Calculated properties

Q: What does r²SCAN-D4//ωB97X-D3(BJ) give for the gas-phase dissociation Co(CO)2(NO)(CNMe) → Co(CO)2(CNMe) + NO (CNMe: methyl isocyanide) (remark: not checked against measurements)?
A: The bond dissociation energy at 0 K is 2.59 eV.

Q: What does transition-state theory on ωB97M-V give for the gas-phase reaction Ru(hfac)2(CO)2 + H2 → RuH(hfac)(CO)2 + Hhfac (hfac: hexafluoroacetylacetonato) (remark: not checked against measurements; the saddle lies below the separated products; oxidative addition wasn't searched)?
A: The log10 of the rate per molecule in s⁻¹ under 100 Pa of the co-reactant (200 °C) is -4.5, the log10 of the rate per molecule in s⁻¹ under 100 Pa of the co-reactant (300 °C) is -3.1 and the log10 of the rate per molecule in s⁻¹ under 100 Pa of the co-reactant (400 °C) is -2.1.

Q: What does optB88-vdW//rev-vdW-DF2 give for the reaction Al(CH3)Br* → AlBr* + CH3* on Mo(321) (remark: this method puts whole depositions too far uphill)?
A: The reaction energy (each species adsorbed separately) is -0.90 eV.

Task: estimate the LDA result for Mn-doped monoclinic ZrO2 (P21/c) with Mn on 9.38% of cation sites and charge-compensating vacancies on 4.69% of O sites (stress-free, Zr29Mn3O61 SQS supercell, one configuration) (remark: not checked against measurements; the gap is narrow, which makes responses unsure).
Answer: mean optical permittivity 5.41

Task: estimate the r²SCAN result for Zn solute at the Σ5(310)[001] STGB in fcc Rh (replacing the least crowded rhodium atom, one solute atom for every 0.91 nm²) (remark: this method missed its lab check).
Answer: segregation energy from a substitutional site in bulk Rh (negative if bound) -0.11 eV

Task: estimate the r²SCAN result for C11b MoSi2 with Ti substituted on Si sites at the (112)[1-10] symmetric tilt grain boundary (0.82 nm² per solute atom) (remark: not checked against measurements).
Answer: Rice-Wang change in the work of separation per solute atom (negative if embrittling) (solute at its most stable site on either fracture surface) 0.13 eV, change in the work of separation per area (solute at its most stable site on either fracture surface) 0.03 J/m² and free-surface segregation energy from a substitutional site in bulk MoSi2 (negative if bound) (solute at its most stable site on either fracture surface) -1.15 eV

Q: What does transition-state theory on optB88-vdW//r²SCAN+rVV10 give for trichloro(cyclopentadienyl)hafnium adsorbed on a full inhibitor layer of butanethiol (bound by BuSH → C4H9S* + ½ H2; 6.1 per nm²) on bare Cu(111) (1.48 nm² cell, gas at 10 Pa) (remark: not checked against measurements; with estimated vibrations)?
A: The log10 of the equilibrium fractional coverage by the intact molecule, ignoring reactions (250 °C) is -9.6.

Task: estimate the unimolecular rate theory on CCSD(T)//PBE0-D3(BJ) result for gaseous HCN (10 Pa diluted in 100 Pa N2) (remark: the same calculation in ωB97M-V missed its lab check on main-group rates; a large T1 diagnostic).
Answer: log10 of an upper bound on the total one-step unimolecular decomposition rate in s⁻¹ (100 °C) -62.9, log10 of an upper bound on the total one-step unimolecular decomposition rate in s⁻¹ (200 °C) -47.5, log10 of an upper bound on the total one-step unimolecular decomposition rate in s⁻¹ (300 °C) -37.4 and log10 of an upper bound on the total one-step unimolecular decomposition rate in s⁻¹ (400 °C) -30.4

Q: What does HSE06-D3(BJ)//r²SCAN+rVV10 with a CCSD(T) cluster correction give for the etch step (*Si)(*SiH)2SiH + HBr(g) → (*Si)(*SiH)2SiBr + H2(g) (HBr replacing H) on hydrogen-terminated silicon (110) with one Si-H bond per top-layer atom (simulation box with 1.25 nm² in-plane area) (remark: r2SCAN+rVV10 missed its lab check on barriers; includes a rearrangement after desorption)?
A: The overall barrier (largest rise from any state to a later one, desorption included) is 1.48 eV.

Q: What does transition-state theory on rev-vdW-DF2 with r²SCAN+rVV10's prefactor give for a single copper atom on the ruthenium (0001) surface covered by a full monolayer of hydrogen at fcc hollow sites (remark: the same calculation in r2SCAN+rVV10 missed its lab check on barriers)?
A: The rate per path of hopping in the easiest direction (25 °C) is 1.2e+08 s⁻¹, the rate per path of hopping in the easiest direction (100 °C) is 9.2e+08 s⁻¹, the rate per path of hopping in the easiest direction (250 °C) is 8.9e+09 s⁻¹ and the rate per path of hopping in the easiest direction (400 °C) is 3.1e+10 s⁻¹.

Q: What does r²SCAN+rVV10 give for the reaction Zn* + 2 F* + HI(g) → Zn vacancy + ZnFI(g) + HF(g) at a top Zn atom (originally bonded to 5 F) on ZnF2(110) (1.65 nm² cell) (remark: this method missed its lab check on which materials etch)?
A: The overall reaction energy per atom removed is 3.09 eV.

Task: estimate the PBEsol ΔSCF on r²SCAN+rVV10 geometries result for a C atom (in C2H6N; bonded to 3 H and N; one of 2 alike) of the adsorbed product of the step SiMe3(NMe2) → SiMe3* + NMe2* on adsorbate-free wurtzite-type ZnO(10-10) (areal coverage of 0.75 per square nanometer) (remark: not checked against measurements; the product may have lower forms).
Answer: core-level C 1s binding-energy shift (relative to C bonded to 3 H and N in gaseous SiMe3(NMe2)) -1.11 eV

Q: What does r²SCAN + T-matrix and Boltzmann transport give for Sn on Si's site in β-Si3N4 (space group P63/m) (charge -2, Sn relaxed off the site, like an interstitial beside a vacancy, no free-carrier scattering, averaged over directions) (remark: this method missed its lab check on dopants that give free carriers; the defect's scattering is probably a little low; this method makes the pure crystal's conductivity far too high)?
A: The lattice thermal conductivity at 300 K (1e17 defects/cm³) is 204 W/(m K), the lattice thermal conductivity at 300 K (1e18 defects/cm³) is 195 W/(m K), the lattice thermal conductivity at 300 K (1e19 defects/cm³) is 149 W/(m K) and the lattice thermal conductivity at 300 K (1e20 defects/cm³) is 63.2 W/(m K).

Q: What does HSE06 ΔSCF on r²SCAN+rVV10 geometries give for a surface O atom (bonded to Zr, and to Hf of the adsorbate; accepting an H bond from O; 0.4 Å above the adsorbate-free surface's top heavy atom) beside the adsorbed product of the step O-H* + Hf(NMe2)4 → O-Hf(NMe2)3* + HNMe2 on ZrO2(-111) (monoclinic, hydroxylated, bridging OH at 4.5 nm⁻²) (areal coverage of 0.75 per square nanometer) (remark: its lab check passed, but had no case like this; the product may have lower forms)?
A: The core-level O 1s binding energy (from the vacuum level of the adsorbate-free surface, calibrated to one measured line) is 534.42 eV and the core-level O 1s binding-energy shift (relative to the substrate's own line) is -0.22 eV.

Task: estimate the HSE06 on r²SCAN geometries result for an O atom (bonded to 3 Ga; 3.04 Å from the defect) at interstitial H (charge -1; as a hydroxyl; nearest metals Ga at 2.4 Å, Ga at 2.7 Å, Ga at 2.8 Å, Ga at 2.9 Å and Ga at 3.1 Å) in amorphous Ga2O3 (remark: such values missed their lab check; a learned potential made the glass; metals trap two of the electrons, and in HSE06 such forms are almost never as stable as charge +1).
Answer: quadrupole coupling C_Q of ¹⁷O 5.33 MHz

Q: What does rev-vdW-DF2 give for solid-phase Ni(C5H5)2 (P21/c molecular crystal, primitive cell of 2 formula units, disorder represented by an ordered model)?
A: The density is 1.607 g/cm³, the lattice constant along the unique axis is 8.135 Å and the lowest optical phonon wavenumber at Γ is 40 cm-1.

Task: estimate the DD-PBE0 on HSE06 geometries result for a pair made of the carbon self-interstitial and hydrogen at an interstitial site (C_i–H_i) in C (space group Fd-3m, No. 227) (charge 0, spin 1/2, about Cs symmetry, nucleus: H with 1 C at 1.01 Å, part of the defect, 1.8 Å from the atom with the most spin).
Answer: isotropic ¹H hyperfine coupling a 3.83 MHz, axial ¹H hyperfine coupling b (A∥ = a + 2b) 6.02 MHz and net spin on the atom (in its Voronoi cell) 0.002 electrons

Q: What does B2GP-PLYP-D3(BJ)//ωB97X-D3(BJ) give for the reaction ReI(g) → Re(g) + I(g) (remark: not checked against measurements; includes a large, rough spin-orbit shift; a ground state's spin is unsure)?
A: The bond dissociation energy at 0 K is 1.96 eV.

Task: estimate the HSE06 result for a C vacancy near the interface of SiO2 on the polar faces of 4H-SiC (3.1 Å into the 4H-SiC from interface 2, the C face, (000-1), of 4H-SiC against SiO2, at a site bonded to 4 Si) (remark: one site in one model; this method missed its lab check).
Answer: transition level above valence band of 4H-SiC (+2/+1) 1.29 eV, transition level below conduction band of 4H-SiC (+2/+1) 1.84 eV, transition level above valence band of amorphous SiO2 (+2/+1) 3.69 eV, transition level below conduction band of amorphous SiO2 (+2/+1) 3.78 eV, transition level above valence band of 4H-SiC (-1/-2) 2.77 eV and transition level below conduction band of 4H-SiC (-1/-2) 0.37 eV

Q: What does ωB97M-V//ωB97X-D3(BJ) give for the gas-phase reaction Mo(cyclo[CH2CHCHCHCHCHCH])(CO)2 + C6H5OH → MoH(cyclo[CH2CHCHCHCHCHCH])(OC6H5)(CO)2 (second reactant: a molecular model of a phenolic hydroxyl; surface modeled: an oxidised carbon mask, or a resist)?
A: The Eckart tunneling factor at the highest transition state (100 °C) is 1.2, the Eckart tunneling factor at the highest transition state (200 °C) is 1.1, the Eckart tunneling factor at the highest transition state (300 °C) is 1.1 and the Eckart tunneling factor at the highest transition state (400 °C) is 1.

Task: estimate the r²SCAN on HSE06 geometries result for an iron-for-titanium substitution (FeTi) in anatase (TiO2) (charge -2, spin 2, about D2d symmetry, nucleus: O with 2 Ti at 1.87 to 1.88 Å and 1 Fe at 2.11 Å, 2.11 Å from the atom with the most spin, mean of 2 alike).
Answer: quadrupole coupling eQVzz/h of ¹⁷O 1.22 MHz and net spin on the atom (in its Voronoi cell) 0.090 electrons

Task: estimate the r²SCAN result for CoSi2 (space group Fm-3m, No. 225) (cubic fluorite phase, [111] tensile loading, zero lateral and shear stresses) (remark: not checked against measurements; the structure may change to another form before the highest stress; a finer k-mesh gives an earlier, lower first peak; in r2SCAN an instability sets in before the peak).
Answer: engineering tensile strain at the peak stress 32.5 %

Task: estimate the rev-vdW-DF2 result for Pd2B (space group Pnnm, No. 58) (remark: not checked against measurements; counts from a falsely ferromagnetic state of an element).
Answer: harmonic enthalpy of formation at 298 K -0.269 eV/atom

Task: estimate the PBEsol result for Ga-substituted rutile TiO2 (8-f.u. supercell, 2 Ga_Ti, 1 oxygen vacancy) (lowest-energy config. found, (110) film, ε_biaxial = -2%, SG Cm) (remark: not checked against measurements; for one orientation of the dopants).
Answer: strain energy relative to the stress-free cell 38.7 meV per formula unit and mean in-plane stress (positive if tensile) -10.1 GPa

Task: estimate the LAK with a full core hole on r²SCAN geometries result for an O atom (neighbours Zn at 1.97 Å (which has 4 O), Zn at 1.99 Å (4 O), Zn at 1.99 Å (4 O), In at 2.16 Å (5 O)) in amorphous ternary oxide containing indium and zinc in a mole ratio of 1 to 3 (defect-free quenched configuration #1, spectral broadening 1 eV, measured ZnO peak used as the energy calibration standard) (remark: such values missed their lab check; a learned potential made the glass).
Answer: peak energy of the O K-edge absorption (5th of 5 peaks) 546.7 eV

Q: What does r²SCAN+rVV10 give for P21/c HfO2 co-doped with 12.5% Sc on the cation sublattice and 6.25% F on the anion sublattice (stress-free, Hf28Sc4O60F4 SQS supercell, one configuration)?
A: The mean static permittivity (at fixed strain) is 16.5, the lowest principal static permittivity (at fixed strain) is 14.1, the middle principal static permittivity (at fixed strain) is 17.3 and the highest principal static permittivity (at fixed strain) is 18.1.

Q: What does PBE0-D3(BJ)//ωB97X-D3(BJ) give for the gas-phase dissociative ionization e⁻ + PH(tBu) → PH + tBu⁺ + 2 e⁻ (remark: not checked against measurements)?
A: The thermochemical threshold energy at 0 K is 9.23 eV.

Task: estimate the ωB97M-V/SMD//B3LYP-D4 with no outer waters result for the dication [Al(C3H7NO2)(OH)(H2O)4]²⁺ in water (octahedral, singlet, ligand bound by 1 carboxyl O, protonated at amine N; ligand, in any protonation state: β-alaninate).
Answer: intrinsic atomic orbital charge on Al 1.49 e, intrinsic atomic orbital charge on the β-alaninate ligand 0.29 e, mean intrinsic atomic orbital charge per water ligand 0.19 e, intrinsic atomic orbital charge on the hydroxide ligand -0.55 e and intrinsic atomic orbital charge on the most positive H 0.452 e

Q: What does r²SCAN on r²SCAN+rVV10 geometries give for a surface O atom (bonded to Si, and to Zn of the adsorbate; 0.2 Å below the adsorbate-free surface's top heavy atom) beside the adsorbed product of the step Zn-O-H* + Hf(NMe2)4 → Zn-O-Hf(NMe2)3* + HNMe2 (earlier: ZnMe2 binds at O-H and loses Me as CH4, then H2O replaces the grafted group's Me with OH, releasing CH4) on hydroxylated α-cristobalite SiO2(101) (single silanols, 4.9 OH/nm²) (areal coverage of 0.61 per square nanometer) (remark: the product may have lower forms)?
A: The Bader charge of O (ground state) is -1.48 e and the Bader charge of O (with the core hole, counting its charge) is -0.83 e.

Q: What does r²SCAN give for a chromium-for-tantalum substitution (CrTa) in rock-salt TaC (space group Fm-3m, No. 225) (remark: not checked against measurements)?
A: The isotropic principal value of the elastic dipole (positive if it expands the crystal) is -5.4 eV.

Q: What does r²SCAN + Boltzmann transport with a constant relaxation time give for MoSi2-type Zr2Pd (space group I4/mmm) (r2SCAN structure) (remark: this method missed its lab check on Hall coefficients for a constant mean free path)?
A: The ordinary weak-field Hall coefficient at 295 K (negative if electron-like) (field along a) is 1.92 ×10⁻¹⁰ m³/C, the ordinary weak-field Hall coefficient at 295 K (negative if electron-like) (field along c) is -2.28 ×10⁻¹⁰ m³/C and the ordinary weak-field Hall coefficient at 295 K (negative if electron-like) (averaged over directions) is 0.519 ×10⁻¹⁰ m³/C.

Task: estimate the transition-state theory on r²SCAN+rVV10 result for the reaction O-H* + HfCp2Me2 → O-Hf(C5H5)2Me* + CH4 (HfCp2Me2 = bis(cyclopentadienyl)dimethylhafnium) on Cu2O(100) with a bridging OH density of 5.6 nm⁻², as a model of the native oxide on Cu (A = 1.43 nm², P = 10 Pa) (remark: this method missed its lab check on sticking probabilities).
Answer: Arrhenius activation energy of the reaction from the adsorbed state (250 °C) 0.29 eV, log10 of the prefactor of the reaction from the adsorbed state in s⁻¹ (250 °C) 11.1, log10 of the rate constant of the reaction from the adsorbed state in s⁻¹ (250 °C) 8.3, log10 of the reverse rate constant in s⁻¹ (250 °C) -8.9 and log10 of the reaction probability per collision (250 °C) -0.8